C11H8Br2 (space group P2_1, monoclinic)
functional: r2SCAN+rVV10 shifted to the HSE06 gap
long-wavelength refractive index: 1.95
optical dielectric constant: 3.79
589 nm refractive index: 2.08
long-wavelength refractive-index anisotropy: 0.620
birefringence (λ = 589 nm): 0.846
direct absorption onset at α = 1 μm⁻¹: 3.26 eV